{"compound": "amorphous InGaZnO4 quenched at 270 K/ps", "system": "Ga atom (bonded to 4 O; 2.71 Å from the defect) at interstitial H (charge +1; as a hydroxyl; nearest metals Ga at 2.5 Å, Ga at 2.6 Å, Ga at 2.7 Å, In at 2.8 Å and Zn at 2.8 Å)", "method": "r²SCAN", "remark": "not checked against measurements; a learned potential made the glass; without the cell's charged background, about 0.2 eV higher per unit of positive charge; with the core hole its sign may differ", "initial-state Ga 1s binding-energy shift (relative to its element's mean in the defect-free film) [eV]": -0.15, "initial-state Ga 1s binding-energy shift (relative to the same atom without the defect) [eV]": 0.03}